Simulation summary

Mg5NbO6 (C2/m)
functional: DFT (r2SCAN)
lowest zone-center optical phonon frequency (negative if imaginary): 136.9 1/cm

WMoN (P4/nmm), lattice fixed to that of VMoN
functional: DFT (r2SCAN)
N(E) within ~0.2 eV of EF: 0.434 states/eV per atom

BiGaO3 (Pcca), +2.4% uniaxial strain along [001]
functional: r2SCAN+D4
average high-frequency dielectric constant: 4.749
directionally averaged long-wavelength refractive index: 2.179

SrMg2Bi2 (I4/mmm)
functional: DFT (PBEsol)
remark: without LO-TO splitting
highest-frequency Γ mode without LO–TO splitting: 241 1/cm

VMnGa (I4mm), under uniaxial strain of +0.75% in the [001] direction
functional: DFT (PBEsol)
mean atomic volume: 12.4 Å³/atom

LiZn2AlO4 (I-42m)
functional: DFT (PBEsol)
c13: 109.8 GPa
c33: 158.3 GPa
c44: 77.64 GPa
Poisson's ratio (Voigt–Reuss–Hill average): 0.329
polycrystalline longitudinal elastic wave velocity vl: 6.525 km s⁻¹
polycrystalline shear wave velocity: 3.296 km s⁻¹

ordered Ba0.5Sr0.25Ca0.25 (Cmmm)
functional: AM05
N(E) within ~0.2 eV of EF: 0.948 states/eV per atom
Drude ħω_p (rms average over x, y and z): 2.621 eV
direction-averaged ρλ: 28.57 10⁻¹⁶ Ω m²

Ga2AlP2Sb (Imm2)
functional: DFT (r2SCAN)
remark: doubtful
hole effective mass (harmonic mean over directions): 0.216 mₑ

paramontroseite VO2 (Pnma), +3.6% shear strain between [001] and [100]
functional: DFT (r2SCAN)
lowest zone-center optical phonon frequency (negative if imaginary): 43.31 1/cm

Sc2Hf2O7 (Fd-3m)
functional: DFT (r2SCAN)
theoretical density: 7.056 g/cm³
average nearest-neighbor distance: 2.091 Å
a-axis length: 10.17 Å
average of the 8 shortest interatomic distances from the Sc site: 2.336 Å

AgZrTa (Cmme)
functional: TM
N(E) within ~0.2 eV of EF: 0.965 states/eV per atom

beta-gallium oxide
functional: GW (G₀W₀@PBE)
calculated band gap Eg: 4.08 eV
experiment: band gap 4.9 eV (direct)